First-principles data

Calculations on B2 NiAl (space group Pm-3m) (+6.75% shear strain between [001] and [110]) with EAM (force field) (remark: without LO-TO splitting) yield an ω_max(Γ) of 366 cm^-1.
Calculations on tetragonal CsZnTlF4 (space group I4mm) with DFT-PBEsol (remark: without LO-TO splitting) yield an ω_max(Γ) of 391 cm^-1.